Computed values

Compound  Symmetry  System  Method  Remark  Result
monoclinic Ba<sub>2</sub>Br<sub>2</sub>HgO<sub>2</sub>  C2/m, monoclinic  [001] axis strained by +2.4%, remaining dimensions unchanged  r2SCAN+D4  without LO-TO splitting  ω<sub>max</sub>(Γ) 582 cm^-1
D022 tantalum trialuminide  I4/mmm, tetragonal  -  LDA  -  DOS within ~0.4 eV of E<sub>F</sub> 0.191 states/eV per atom
orthorhombic Pb<sub>3</sub>S<sub>2</sub>Se<sub>2</sub>Sn  Cmmm, orthorhombic  at a pressure of 6 GPa  HSE06  -  mean atomic volume 25.0 A^3/atom
InGa2P2As  I-4m2  +1.2% biaxial strain in the (001) plane  r2SCAN  -  calculated direct gap E<sub>g</sub>,dir 1.107 eV
trigonal Ce<sub>2</sub>N<sub>2</sub>Se  P-3m1, trigonal  under biaxial strain of -3% in the (0001) plane  PET-OMat-S (machine-learned potential)  -  lowest zone-centre optic mode frequency (negative when imaginary) 114.2 cm^-1
IrPt3  Pm-3m  on the lattice of IrRh3  BLYP  -  DOS within ~0.2 eV of E<sub>F</sub> 1.332 states/eV per atom
tetragonal Al<sub>3</sub>CoPt<sub>2</sub>  P4/mmm, tetragonal  uniaxially strained by -1.5% along [110]  r2SCAN  without LO-TO splitting  ω<sub>max</sub>(Γ) 364 cm^-1
orthorhombic IrTi  Pnma, orthorhombic  -  optB88-vdW  -  DOS within ~0.2 eV of E<sub>F</sub> 0.870 states/eV per atom